{"formula": "H/Si(100) at a coverage of 13.5 nm⁻² (substrate initially bare with p(2×2) buckled dimers)", "case": "recoil ejection of H from the surface, one trajectory with 4.337 eV imparted along the outward normal to the topmost atom, H, held to the surface by 1 H-Si bond, 1.18 nm² surface cell at 0 K", "xc": "r2SCAN molecular dynamics", "attractive force drawing H back to the surface after 1.93 fs [eV/Å]": 2.50, "attractive force drawing H back to the surface after 4.19 fs [eV/Å]": 2.72, "attractive force drawing H back to the surface after 7.17 fs [eV/Å]": 1.47, "attractive force drawing H back to the surface after 11.07 fs [eV/Å]": 0.72, "attractive force drawing H back to the surface after 17.61 fs [eV/Å]": 0.25}